DFT-PBEsol predicts that an atomically thin sheet of CaCl₂ has an electron affinity of 2.4 eV. DFT-PBEsol gives an atomically thin sheet of BiSbTe₃ an electron affinity of 4.4 eV. PBE+U predicts that an atomically thin sheet of VOCl has an electron affinity of 4.7 eV. HSE06@PBE predicts that an atomically thin sheet of MgP₂SnS₆ has an electron affinity of 3.5 eV. BLYP+SOC predicts that an atomically thin sheet of BaSn₃O₄ (same cell size and shape as PbSn₃O₄) (remark: doubtful) has an electron affinity of 3.6 eV. DFT-PBE predicts that a sheet of HfS2 has an electron affinity of 5.1 eV. DFT-r2SCAN gives an atomically thin sheet of Sb₂S₃ an electron affinity of 4.1 eV. PBE+D3 gives an atomically thin sheet of InS (both in-plane lattice constants changed by +2.4%) an electron affinity of 4.7 eV.